Calculated properties

DFT-r2SCAN gives tetragonal Ni3Be2Zn (space group No. 123) (spin-orbit: if heavy) a minimum over directions of the phonon-limited resistivity ρ at 300 K (r2SCAN, with SOC correction if any) of 3.23 uOhm cm, a maximum-to-minimum directional resistivity ratio from r2SCAN with any spin-orbit coupling correction of 1.56, an electron-phonon resistivity at 77 K in the Ziman approximation of 0.43 uOhm cm, a temperature coefficient of the phonon-limited resistivity at 300 K (r2SCAN, with any spin-orbit correction) of 0.412 % per K, an electron Drude lifetime τD at T = 300 K from r2SCAN, with spin–orbit correction if any of 29.1 fs and a plasma energy ħω_p calculated with r2SCAN, including any SOC shift of 6.30 eV.
DFT-r2SCAN gives Nd7Mn9O28 (space group Pm) a volume per atom of 11.6 Å³ per atom.